Calculated properties

Within PBE0-D3(BJ)//ωB97X-D3(BJ), the gas-phase abstraction Ir(EtCp)(cod) + CH3 → Ir(cyclo[CH2CH2CHCHCH2CHCHCH])(EtCp) + CH4 (cod: 1,5-cyclooctadiene) (remark: the same calculation in ωB97M-V missed its lab check on transition metals' reaction enthalpies) is found to have a ΔH of reaction at 298 K of -58.6 kJ mol⁻¹. the formation of MoO(BCl2O)ClF2 from MoO2F2 and BCl3 via gas-phase addition was studied in ωB97X-D3(BJ), where its B···Cl separation in the product after cleavage of this bond equals 4.48 Å, its Mayer bond order between the formerly bonded B and Cl atoms in the product equals 0.00, its Mo-Cl distance in the product (new bond) equals 2.25 Å, its Mayer bond order of the new Mo-Cl bond in the product equals 1.10, its B-O distance in the product (new bond) equals 1.34 Å and its Mayer bond order of the new B-O bond in the product equals 1.33. Within HSE06 on r2SCAN geometries, C-substituted InP (F-43m, In-site dopant fraction 6.25%, dopant concentration 1.2×10²¹ cm⁻³) (periodic array of neutral dopants, at the undoped r2SCAN+rVV10 lattice, site symmetry 3m, no spin-orbit coupling) (remark: not checked against measurements; another form is close in energy, and other methods may prefer it) is found to have a total magnetic moment per dopant of 1 μ_B, a magnetisation projected onto the C atom of 0.33 μ_B and a magnetic moment on the atoms neighboring C of 0.03 μ_B. Within transition-state theory on RPBE//r2SCAN+rVV10, the reaction C5H5* → C5H4* + H* (ligand's decomposition on a metal; following CpH → C5H5* + H) on bare Ir(111) (1.02 nm² cell) is found to have a log10 of the rate constant in s⁻¹ at 100 °C of -1.6, a log10 of the rate constant in s⁻¹ at 200 °C of 1.5, a log10 of the rate constant in s⁻¹ at 300 °C of 3.6 and a log10 of the rate constant in s⁻¹ at 400 °C of 5.1. the gallium–antimony neutral-atom pair in isolation (lowest state found, head-on (180° c.m. scattering), c.m. energies) was studied in scalar-relativistic MP2 (remark: not checked against measurements), where its turning-point distance for a collision energy of 1 eV equals 1.926 Å, its turning-point distance for a collision energy of 3 eV equals 1.811 Å, its turning-point distance for a collision energy of 10 eV equals 1.609 Å, its turning-point distance for a collision energy of 30 eV equals 1.376 Å, its turning-point distance for a collision energy of 100 eV equals 1.111 Å and its turning-point distance for a collision energy of 300 eV equals 0.886 Å. The reaction RuCpEt(CO)2 → Ru(C5H5)(CO)2* + Et* (opening one of the surface's Si-Si bonds; RuCpEt(CO)2 = dicarbonyl(cyclopentadienyl)(ethyl)ruthenium) on Si(100) (2×1) reconstructed surface with every dimer atom capped by one H (supercell area 1.18 nm², p_gas = 10 Pa) was studied in transition-state theory on rev-vdW-DF2//r2SCAN+rVV10 (remark: this method missed its lab check on sticking probabilities; with estimated vibrations), where its decadic logarithm of the rate coefficient in s⁻¹ for reaction out of the adsorbed state at 250 °C equals -6.4. Within PBEsol, ZrCuSiAs in P4/nmm (relaxed using the r2SCAN functional) is found to have a ρ₀λ product along a (constant mean free path approximation) of 24.6 ×10⁻¹⁶ Ω m², a ρ₀λ product along c (constant mean free path approximation) of 55.5 ×10⁻¹⁶ Ω m² and a resistivity times electron mean free path (same λ for all states, from the directional mean of the conductivity) of 30.2 ×10⁻¹⁶ Ω m². Within scalar-relativistic r2SCAN, the hydrogen–titanium neutral-atom pair in isolation (lowest electronic state found, relative to the separated-atom limit) (remark: not checked against measurements; r2SCAN's free Ti atom has a configuration that isn't the lowest in CCSD(T)) is found to have a two-body interaction energy at 0.8 Å separation of 14.23 eV, a two-body interaction energy at 0.9 Å separation of 8.570 eV, a two-body interaction energy at 1 Å separation of 4.732 eV, a two-body interaction energy at 1.1 Å separation of 2.108 eV, a two-body interaction energy at 1.2 Å separation of 0.304 eV and a two-body interaction energy at 1.3 Å separation of -0.915 eV. cyclo[C(C(C)(CH2))CHCHCCHCH]* on Ru(10-11) was studied in optB88-vdW//rev-vdW-DF2 (remark: the same calculation in rev-vdW-DF2 missed its lab check), where its formation energy referenced to gas-phase CH4 and H2 equals 7.72 eV. interstitial H in non-crystalline In-Zn oxide of metal ratio In:Zn = 1:2 (electron chemical potential at the CBM, ½H2 as the reservoir) was studied in HISS (remark: a learned potential made the glass; the activation energy is too high, to judge by measurements), where its inter-sample standard deviation of the lowest formation energy plus the long-range migration barrier, charge state +1 equals 0.10 eV. Nb incorporated on the Ga sublattice in CuAu-type InGaAs2 (spin state with total moment 1 μB for defect charge +1 and 2 μB for defect charge 0) was studied in HISS (remark: such values missed their lab check), where its emission FWHM at 0 K for electron capture in charge state +1 equals 0.13 eV and its full width at half maximum of the emission band at 0 K for hole capture at charge 0 equals 0.13 eV. Within r²SCAN, Mo incorporated on the Hf sublattice in monoclinic HfO2 (spin magnetic moments of 1 and 0 μB in charge states -3 and -4, respectively, metastable in charge state -3) (remark: one charge is never the lowest (negative U); one charge would lose its carrier to a band) is found to have a ΔQ (-3/-4) of 2.78 amu^½ Å and a max. atomic displacement, -3/-4 of 0.22 Å. Within DD-PBE0 on r2SCAN+rVV10 geometries, perovskite SrTiO3 with 1 In for Ti and 1 Nb for Ti in 4 formula units (lowest arrangement found, stress-free, space group P1) (remark: not checked against measurements) is found to have a theoretical bandgap energy of 4.1 eV. An O atom (bonded to 1 Ga and 3 Zn at 1.90 to 2.14 Å) in amorphous indium gallium zinc oxide with an atomic ratio of In:Ga:Zn = 4:2:3 (no defects, quench #1) was studied in r2SCAN with semicore states (remark: such values missed their lab check; a learned potential made the glass), where its ¹⁷O quadrupolar coupling constant C_Q equals 3.60 MHz. Within ωB97M(2) with measured sublimation enthalpies and rev-vdW-DF2's formation energy of the solid, the reaction Ni(CH2CHCH2)Cp(g) + 2/3 Si3H8(g) → NiSi2(s) + CpH(g) + CH3CHCH2(g) + 5/3 H2(g) (remark: the same calculation in ωB97M-V missed its lab check) is found to have a ΔH_rxn(298 K) of -1.22 eV. Within r2SCAN-D4//ωB97X-D3(BJ), gaseous MoHF2⁺ (triplet, cation of: difluorohydridomolybdenum) (remark: the singlet is spin-contaminated, so the true gap may differ much) is found to have a singlet–triplet splitting ΔE_ST (singlet minus triplet, no ZPE) of 0.25 eV. Within CCSD(T)//PBE0-D3(BJ), the gas-phase reaction SnH3F → SnH2F + H is found to have a bond dissociation enthalpy at 298 K of 318.2 kJ mol⁻¹. Within HISS, Fe in an interstitial position in β-Si3N4 (spin magnetic moments of 3 and 2 μB in charge states -1 and -2, respectively, metastable in charge state -1) is found to have a ΔQ (-1/-2) of 6.58 amu^½ Å and a max. atomic displacement, -1/-2 of 0.81 Å. An O atom (of a hydroxyl; neighbours Ga at 1.89 Å (which has 4 O), Ga at 1.94 Å (5 O); H at 0.998 Å; 1.0 Å from the defect) at an O vacancy holding two H (charge +2; as one H on metal and a hydroxyl; the missing O was bonded to 3 Ga; nearest metals Ga at 1.8 Å, Ga at 1.9 Å, Ga at 2.2 Å, Ga at 2.8 Å and Ga at 2.9 Å) in amorphous Ga2O3 was studied in r²SCAN (remark: not checked against measurements; a learned potential made the glass; without the cell's charged background, about 0.2 eV higher per unit of positive charge; with the core hole its sign may differ), where its initial-state contribution to the O 1s binding energy shift from the average over O atoms in the defect-free film equals 0.68 eV and its initial-state oxygen 1s core-electron binding energy minus that of the same atom without the defect equals 0.53 eV. An O atom (bonded to 3 Zn; 3.48 Å from the defect) at an O vacancy (charge 0; the missing O was bonded to 4 Zn; nearest metals Zn at 1.7 Å, Zn at 1.9 Å, Zn at 1.9 Å, Zn at 3.0 Å and In at 3.4 Å) in amorphous indium gallium zinc oxide with an atomic ratio of In:Ga:Zn = 1:1:4 was studied in r²SCAN (remark: not checked against measurements; a learned potential made the glass; with the core hole its sign may differ), where its initial-state contribution to the O 1s binding energy shift from the average over O atoms in the defect-free film equals -0.55 eV and its initial-state oxygen 1s core-electron binding energy minus that of the same atom without the defect equals 0.14 eV. the formation of W(HCOO)(OH)Cl2 from WO2Cl2 and HCHO via gas-phase addition was studied in ωB97X-D3(BJ), where its TS entropy at 298 K and 1 bar relative to separated reactants (singlet pathway, step 1 of 2) equals -166.7 J/(mol K) and its zero-point energy contribution to the transition-state enthalpy relative to the separated reactants (singlet pathway, step 1 of 2) equals 8.6 kJ mol⁻¹. Within DLPNO-CCSD(T)/CBS//B3LYP-D4 plus ωB97M-V/SMD solvation with no outer waters, the displacement of H2O from neutral [BiCl3(H2O)3] by Cl⁻ in water to give the [BiCl4(H2O)2]⁻ anion (remark: the same calculation in ωB97M-V/SMD missed its lab check; the method's mean absolute error on like measurements is 9.5 log units) is found to have a log10 of the association constant at 25 °C of 8.0. Within r²SCAN, calcium on the gallium site at the (10-10) inversion domain boundary (IDB*) in GaN in P63mc (charge state -1) (remark: not checked against measurements) is found to have an E_seg at the site nearest the fault plane, negative for binding of -0.197 eV. Within harmonic transition-state theory on r2SCAN+rVV10//rev-vdW-DF2, Ta((CH3)3CNH)(NH)* dissociation to Ta(NH)* + (CH3)3CNH* on ε-TaN(10-11) (N-terminated) (remark: the same calculation in rev-vdW-DF2 missed its lab check on barriers) is found to have a 200 °C forward rate constant, log10(k/s⁻¹) of 4.2, a 300 °C forward rate constant, log10(k/s⁻¹) of 5.7, a 400 °C forward rate constant, log10(k/s⁻¹) of 6.8 and a lg(k_rev/s⁻¹) at 300 °C, site-normalised, unit coverages of 6.2.